Calculations on orthorhombic lanthanum chromite (Pnma) with r²SCAN+U yield a B/G ratio of 1.88, a P-wave velocity VP of 6.87 km/s, a vt of 3.83 km/s, an average elastic wave velocity vm of 4.27 km/s, a Debye temperature TD of 558 K and a minimal lattice thermal conductivity (k_min) of 1.6 W/m-K.
Calculations on tetragonal ScMnPd14 (P4/mmm) with r2SCAN yield a Sc magnetic moment of -0.04 μ_B and a Mn magnetic moment of 4.20 μ_B.
With r2SCAN, we obtain for CaPd2Ge (Cmcm) a size of the Pd NMR quadrupolar coupling CQ of 65.5 MHz, a highest NQR transition frequency for Pd of 19.6 MHz, a Vzz at the Ge nucleus of -2.11 ×10²¹ V/m², an asymmetry parameter of the electric field gradient at Ge of 0.92, a size of the Ge NMR quadrupolar coupling CQ of 10.0 MHz and a highest NQR transition frequency for Ge of 1.55 MHz.
With r²SCAN+rVV10, we obtain for CsKHfSe3 (C2/c) a calculated spin-orbit-corrected direct band-gap energy of 2.25 eV.
Calculations on C7H13Cl2N3O2 (P21) with r²SCAN+rVV10 shifted to the HSE06 gap yield a refractive index n along [010] at λ = 589 nm of 1.56, a refractive index approximately perpendicular to (001) at a wavelength of 589 nm of 1.72 and a real part of the refractive index at 589 nm with the electric field 10° off the a axis of 1.74.
Calculations on LaY2Ag4Sn4 (Immm) with r2SCAN yield a CIE L* of 75, a CIELAB a* (+ red, − green) of 1, a yellowness (b*) of -3 and a metric chroma C*ab of 3.
Calculations on trigonal Ti2Ni4GaAl (P-3m1) with r2SCAN yield a Vzz at the Ti nucleus of -4.39 ×10²¹ V/m², an asymmetry parameter of the electric field gradient at Ti of 0.00, a size of the Ti NMR quadrupolar coupling CQ of 26.2 MHz, a highest NQR transition frequency for Ti of 5.62 MHz, a Vzz at the Ga nucleus of 12.1 ×10²¹ V/m² and an asymmetry parameter of the electric field gradient at Ga of 0.00.
With r2SCAN, we obtain for monoclinic Sc6As2Te3S (C2/m) a Vzz at the As nucleus of 0.64 ×10²¹ V/m², an asymmetry parameter of the electric field gradient at As of 0.62, a size of the As NMR quadrupolar coupling CQ of 4.84 MHz, a highest NQR transition frequency for As of 2.57 MHz, a Vzz at the S nucleus of 1.06 ×10²¹ V/m² and an asymmetry parameter of the electric field gradient at S of 0.42.